Relaxed structures from a DFT study of SiCH3 adsorbed on Ni-terminated δ-Ni2Si(100) (axes b < a < c) precovered with 2.9 PF3 per nm²

They can include metastable forms and reference structures, such as a clean host or a free molecule. Learned potentials proposed many of the starting structures, and made any amorphous part.

A slab (CF9H3Ni48P3Si25), relaxed in rev-vdW-DF2 with the first 32 atoms held:
89
Lattice="10.2355 0 0 -0.551 10.2207 0 0 0 22.5" pbc="T T F"
Ni 0.311 1.679 6
Ni 7.85 4.234 6
Ni 5.154 6.789 6
Ni 2.457 9.344 6
Ni 4.737 0.949 6.646
Ni 2.041 3.504 6.646
Ni 9.58 6.059 6.646
Ni 6.883 8.614 6.646
Si 9.008 0.055 6.872
Si 6.311 2.61 6.872
Si 3.615 5.165 6.872
Si 0.918 7.72 6.872
Si 2.542 1.332 7.232
Si -0.155 3.887 7.232
Si 7.384 6.443 7.232
Si 4.687 8.998 7.232
Ni 8.507 2.226 7.459
Ni 5.81 4.782 7.459
Ni 3.114 7.337 7.459
Ni 0.417 9.892 7.459
Ni 6.777 0.401 8.104
Ni 4.081 2.956 8.104
Ni 1.384 5.511 8.104
Ni 8.923 8.067 8.104
Ni 0.762 2.154 8.508
Ni 8.3 4.709 8.508
Ni 5.604 7.264 8.508
Ni 2.907 9.819 8.508
Ni 9.268 0.329 9.154
Ni 6.571 2.884 9.154
Ni 3.874 5.439 9.154
Ni 1.178 7.994 9.154
Si 4.999 1.218 9.31
Si 2.305 3.783 9.342
Si 9.831 6.332 9.287
Si 7.138 8.883 9.422
Si 8.736 2.464 9.79
Si 6.046 5.005 9.772
Si 3.326 7.588 9.774
Si 0.653 10.142 9.778
Ni 2.79 1.591 9.918
Ni 0.088 4.144 9.905
Ni 7.621 6.687 9.953
Ni 4.914 9.248 9.963
Ni 9.334 8.531 10.535
Ni 7.22 0.802 10.59
Ni 4.5 3.422 10.603
Ni 1.828 5.97 10.606
Ni 5.172 6.804 10.888
Ni 0.377 1.742 11.033
Ni 7.868 4.267 11.065
Ni 2.495 9.377 11.072
Ni 4.753 1.004 11.54
Ni 9.627 6.056 11.505
Ni 2.023 3.501 11.573
Ni 6.774 8.508 11.705
Si 2.554 1.33 12.233
Ni 8.532 2.199 12.234
Si 6.292 2.608 12.175
Si -0.165 3.898 12.225
Si 0.917 7.701 12.156
Ni 0.386 9.907 12.237
Si 8.375 10.178 12.152
Ni 5.763 4.831 12.284
Si 3.497 5.062 12.349
Si 7.504 6.345 12.283
Ni 3.174 7.312 12.295
Si 4.601 9.132 12.307
Ni 8.951 8.033 12.868
Ni 6.782 0.445 13.004
Ni 4.079 2.924 13.008
Ni 1.319 5.527 13.01
Si 5.261 6.897 13.272
P 7.28 0.361 15.02
P 0.878 5.735 15.028
P 4.115 2.859 15.076
C 5.393 7.021 15.151
F 9.823 6.59 15.396
H 6.442 6.995 15.475
H 4.908 7.933 15.523
F 7.704 9.412 15.477
H 4.867 6.151 15.574
F 8.071 1.553 15.686
F 5.508 2.991 15.817
F 3.566 1.601 15.855
F 3.359 3.97 15.918
F 0.543 4.482 15.926
F 1.88 6.465 16.008
F 6.193 0.158 16.154

A slab (CF9H3Ni48P3Si25), relaxed in rev-vdW-DF2 with the first 32 atoms held:
89
Lattice="10.2355 0 0 -0.551 10.2207 0 0 0 22.5" pbc="T T F"
Ni 0.311 1.679 6
Ni 7.85 4.234 6
Ni 5.154 6.789 6
Ni 2.457 9.344 6
Ni 4.737 0.949 6.646
Ni 2.041 3.504 6.646
Ni 9.58 6.059 6.646
Ni 6.883 8.614 6.646
Si 9.008 0.055 6.872
Si 6.311 2.61 6.872
Si 3.615 5.165 6.872
Si 0.918 7.72 6.872
Si 2.542 1.332 7.232
Si -0.155 3.887 7.232
Si 7.384 6.443 7.232
Si 4.687 8.998 7.232
Ni 8.507 2.226 7.459
Ni 5.81 4.782 7.459
Ni 3.114 7.337 7.459
Ni 0.417 9.892 7.459
Ni 6.777 0.401 8.104
Ni 4.081 2.956 8.104
Ni 1.384 5.511 8.104
Ni 8.923 8.067 8.104
Ni 0.762 2.154 8.508
Ni 8.3 4.709 8.508
Ni 5.604 7.264 8.508
Ni 2.907 9.819 8.508
Ni 9.268 0.329 9.154
Ni 6.571 2.884 9.154
Ni 3.874 5.439 9.154
Ni 1.178 7.994 9.154
Si 2.301 3.768 9.291
Si 9.846 6.336 9.334
Si 7.136 8.892 9.307
Si 4.992 1.218 9.431
Si 8.731 2.466 9.79
Si 6.048 5.032 9.777
Si 3.352 7.564 9.773
Si 0.627 10.138 9.774
Ni 0.089 4.14 9.904
Ni 7.631 6.706 9.909
Ni 2.772 1.581 9.96
Ni 4.924 9.238 9.966
Ni 4.523 3.392 10.532
Ni 7.152 0.863 10.59
Ni 1.817 5.979 10.605
Ni 9.364 8.506 10.604
Ni 2.473 9.366 10.892
Ni 7.91 4.303 11.033
Ni 0.341 1.694 11.066
Ni 5.183 6.832 11.071
Ni 2.03 3.55 11.51
Ni 6.938 8.635 11.534
Ni 9.583 6.036 11.561
Ni 4.64 0.833 11.72
Si 3.596 5.164 12.137
Si 9.009 0.031 12.184
Ni 8.475 2.248 12.231
Si 6.213 2.522 12.163
Si -0.147 3.876 12.227
Ni 5.823 4.75 12.233
Si 7.377 6.449 12.21
Si 2.432 1.448 12.293
Ni 3.084 7.397 12.296
Si 4.831 8.918 12.315
Ni 0.466 9.84 12.286
Si 0.816 7.593 12.366
Ni 4.039 2.984 12.865
Ni 6.832 0.412 13.011
Ni 1.407 5.447 13.009
Ni 8.881 8.043 13.006
Si 2.56 9.457 13.274
P 7.001 0.862 15.036
P 1.65 5.118 15.045
P 8.668 7.717 15.038
C 2.665 9.614 15.151
H 3.325 0.445 15.449
F 6.617 2.324 15.508
F 3.017 4.471 15.527
H 3.503 9.028 15.548
F 8.884 6.25 15.589
H 1.723 9.226 15.566
F 8.426 0.787 15.72
F 7.265 7.979 15.72
F 0.686 4.14 15.824
F 1.627 6.324 16.07
F 9.567 8.474 16.097
F 6.189 0.087 16.152

A slab (CF9H3Ni48P3Si25), relaxed in rev-vdW-DF2 with the first 32 atoms held:
89
Lattice="10.2355 0 0 -0.551 10.2207 0 0 0 22.5" pbc="T T F"
Ni 0.311 1.679 6
Ni 7.85 4.234 6
Ni 5.154 6.789 6
Ni 2.457 9.344 6
Ni 4.737 0.949 6.646
Ni 2.041 3.504 6.646
Ni 9.58 6.059 6.646
Ni 6.883 8.614 6.646
Si 9.008 0.055 6.872
Si 6.311 2.61 6.872
Si 3.615 5.165 6.872
Si 0.918 7.72 6.872
Si 2.542 1.332 7.232
Si -0.155 3.887 7.232
Si 7.384 6.443 7.232
Si 4.687 8.998 7.232
Ni 8.507 2.226 7.459
Ni 5.81 4.782 7.459
Ni 3.114 7.337 7.459
Ni 0.417 9.892 7.459
Ni 6.777 0.401 8.104
Ni 4.081 2.956 8.104
Ni 1.384 5.511 8.104
Ni 8.923 8.067 8.104
Ni 0.762 2.154 8.508
Ni 8.3 4.709 8.508
Ni 5.604 7.264 8.508
Ni 2.907 9.819 8.508
Ni 9.268 0.329 9.154
Ni 6.571 2.884 9.154
Ni 3.874 5.439 9.154
Ni 1.178 7.994 9.154
Si 5 1.217 9.311
Si 2.297 3.781 9.325
Si 9.834 6.329 9.295
Si 7.14 8.887 9.428
Si 8.734 2.463 9.789
Si 6.048 5.008 9.771
Si 3.337 7.597 9.765
Si 0.644 10.133 9.79
Ni 2.788 1.587 9.906
Ni 0.08 4.142 9.911
Ni 7.622 6.685 9.954
Ni 4.918 9.251 9.973
Ni 1.843 5.974 10.545
Ni 7.207 0.81 10.587
Ni 4.49 3.431 10.601
Ni 9.319 8.512 10.586
Ni 5.184 6.82 10.896
Ni 0.365 1.736 11.032
Ni 7.871 4.267 11.066
Ni 2.499 9.378 11.066
Ni 4.743 1.004 11.541
Ni 2.01 3.488 11.549
Ni 9.621 6.054 11.515
Ni 6.802 8.523 11.712
Si 0.92 7.689 12.141
Si 2.545 1.323 12.215
Ni 8.521 2.192 12.228
Si 6.278 2.613 12.165
Si -0.174 3.89 12.241
Ni 0.391 9.905 12.239
Si 8.376 10.173 12.185
Ni 5.774 4.833 12.27
Si 3.502 5.061 12.302
Si 7.506 6.366 12.29
Ni 3.162 7.314 12.28
Si 4.614 9.125 12.32
Ni 1.342 5.504 12.9
Ni 6.775 0.467 13.008
Ni 4.045 2.929 13.001
Ni 8.992 8.028 12.993
Si 5.199 6.842 13.283
P 7.113 0.823 15.027
P 3.62 2.882 15.031
P 9.388 7.901 15.025
C 5.347 6.957 15.157
F 2.126 3.163 15.469
H 6.184 6.35 15.523
H 5.463 7.994 15.491
F 8.595 0.715 15.574
F 6.796 2.263 15.608
F -0.203 6.554 15.561
H 4.409 6.556 15.57
F 0.183 8.898 15.688
F 3.835 1.551 15.856
F 4.318 3.882 16.038
F 8.242 8.023 16.11
F 5.864 10.205 16.176

A slab (CF9H3Ni48P3Si25), relaxed in rev-vdW-DF2 with the first 32 atoms held:
89
Lattice="10.2355 0 0 -0.551 10.2207 0 0 0 22.5" pbc="T T F"
Ni 0.311 1.679 6
Ni 7.85 4.234 6
Ni 5.154 6.789 6
Ni 2.457 9.344 6
Ni 4.737 0.949 6.646
Ni 2.041 3.504 6.646
Ni 9.58 6.059 6.646
Ni 6.883 8.614 6.646
Si 9.008 0.055 6.872
Si 6.311 2.61 6.872
Si 3.615 5.165 6.872
Si 0.918 7.72 6.872
Si 2.542 1.332 7.232
Si -0.155 3.887 7.232
Si 7.384 6.443 7.232
Si 4.687 8.998 7.232
Ni 8.507 2.226 7.459
Ni 5.81 4.782 7.459
Ni 3.114 7.337 7.459
Ni 0.417 9.892 7.459
Ni 6.777 0.401 8.104
Ni 4.081 2.956 8.104
Ni 1.384 5.511 8.104
Ni 8.923 8.067 8.104
Ni 0.762 2.154 8.508
Ni 8.3 4.709 8.508
Ni 5.604 7.264 8.508
Ni 2.907 9.819 8.508
Ni 9.268 0.329 9.154
Ni 6.571 2.884 9.154
Ni 3.874 5.439 9.154
Ni 1.178 7.994 9.154
Si 4.987 1.216 9.271
Si 2.299 3.775 9.332
Si 9.837 6.336 9.319
Si 7.136 8.88 9.308
Si 8.749 2.474 9.773
Si 6.042 5.026 9.77
Si 3.332 7.576 9.79
Si 0.641 10.124 9.793
Ni 2.774 1.58 9.911
Ni 0.084 4.142 9.915
Ni 7.619 6.689 9.915
Ni 4.915 9.258 9.92
Ni 7.222 0.831 10.521
Ni 4.498 3.408 10.591
Ni 1.784 5.938 10.574
Ni 9.323 8.505 10.578
Ni 0.36 1.729 11.044
Ni 5.182 6.811 11.048
Ni 7.897 4.278 11.056
Ni 2.485 9.378 11.06
Ni 4.687 0.969 11.507
Ni 9.562 6.064 11.54
Ni 6.864 8.615 11.533
Ni 2.07 3.476 11.574
Si 6.343 2.597 11.944
Si 3.557 5.117 12.114
Si 2.499 1.338 12.241
Si -0.153 3.881 12.22
Si 7.371 6.441 12.236
Ni 3.074 7.314 12.249
Si 4.691 8.924 12.209
Ni 0.389 9.877 12.248
Si 8.387 10.211 12.174
Ni 8.517 2.191 12.253
Ni 5.792 4.773 12.265
Si 0.838 7.658 12.259
Ni 6.658 0.412 12.885
Ni 1.354 5.478 12.961
Ni 8.869 8.059 12.981
Ni 4.208 2.879 13.105
Si 4.664 0.752 13.852
P 4.821 3.643 14.94
H 2.74 9.194 14.92
P 1.159 5.283 15.009
P 8.603 8.274 15.029
F 6.361 3.656 15.281
C 3.206 10.127 15.272
F 4.484 5.125 15.374
F 9.945 5.308 15.64
F 7.897 9.586 15.566
H 2.985 0.562 15.695
F 1.652 3.944 15.7
F 7.726 7.235 15.834
F 1.843 6.302 16.003
F -0.38 8.312 15.996
H 3.937 9.872 16.055
F 4.338 2.94 16.276

A slab (F9Ni48P3Si24), relaxed in rev-vdW-DF2 with the first 32 atoms held:
84
Lattice="10.2355 0 0 -0.551 10.2207 0 0 0 22.5" pbc="T T F"
Ni 0.311 1.679 6
Ni 7.85 4.234 6
Ni 5.154 6.789 6
Ni 2.457 9.344 6
Ni 4.737 0.949 6.646
Ni 2.041 3.504 6.646
Ni 9.58 6.059 6.646
Ni 6.883 8.614 6.646
Si 9.008 0.055 6.872
Si 6.311 2.61 6.872
Si 3.615 5.165 6.872
Si 0.918 7.72 6.872
Si 2.542 1.332 7.232
Si -0.155 3.887 7.232
Si 7.384 6.443 7.232
Si 4.687 8.998 7.232
Ni 8.507 2.226 7.459
Ni 5.81 4.782 7.459
Ni 3.114 7.337 7.459
Ni 0.417 9.892 7.459
Ni 6.777 0.401 8.104
Ni 4.081 2.956 8.104
Ni 1.384 5.511 8.104
Ni 8.923 8.067 8.104
Ni 0.762 2.154 8.508
Ni 8.3 4.709 8.508
Ni 5.604 7.264 8.508
Ni 2.907 9.819 8.508
Ni 9.268 0.329 9.154
Ni 6.571 2.884 9.154
Ni 3.874 5.439 9.154
Ni 1.178 7.994 9.154
Si 4.996 1.223 9.321
Si 2.301 3.777 9.321
Si 9.835 6.331 9.303
Si 7.141 8.883 9.303
Si 8.727 2.459 9.795
Si 6.029 5.012 9.794
Si 3.334 7.569 9.795
Si 0.646 10.133 9.782
Ni 2.775 1.578 9.921
Ni 0.078 4.132 9.906
Ni 7.614 6.686 9.903
Ni 4.919 9.243 9.906
Ni 9.344 8.511 10.531
Ni 7.193 0.822 10.574
Ni 4.484 3.382 10.571
Ni 1.782 5.949 10.574
Ni 0.349 1.717 11.054
Ni 7.881 4.269 11.051
Ni 5.187 6.822 11.051
Ni 2.493 9.384 11.055
Ni 4.727 0.93 11.543
Ni 2.023 3.493 11.543
Ni 9.552 6.038 11.518
Ni 6.864 8.585 11.518
Si 2.537 1.327 12.241
Ni 8.488 2.206 12.245
Si 6.25 2.531 12.212
Si -0.169 3.874 12.219
Ni 5.782 4.752 12.236
Si 3.54 5.1 12.213
Si 7.361 6.418 12.224
Ni 3.095 7.316 12.245
Si 0.854 7.656 12.184
Si 4.675 8.983 12.22
Ni 0.397 9.87 12.241
Si 8.397 10.208 12.182
Ni 8.884 8.026 12.86
Ni 6.762 0.343 12.959
Ni 4.06 2.934 12.97
Ni 1.327 5.492 12.959
P 4.174 3.053 15.04
P 0.936 5.635 14.994
P 6.385 10.187 14.994
F 9.752 6.2 15.412
F 7.032 8.803 15.412
F 5.57 2.806 15.741
F 3.846 4.43 15.744
F 7.816 0.895 15.913
F 0.921 4.341 15.898
F 1.811 6.561 15.921
F 5.1 10.101 15.906
F 3.296 2.119 15.957
